compound & symmetry & system & method & minimum W–Te interatomic distance in charge state +1 [Å] & off-center displacement of W (charge state +1) [Å] & minimum W–Te interatomic distance in charge state 0 [Å] & off-center displacement of W (charge state 0) [Å] \\
\hline
rhombohedral bismuth telluride & R-3m & W at the Bi position (W_Bi) & DD-RSH-CAM & 2.75 & 0.22 & 2.81 & 0.26 \\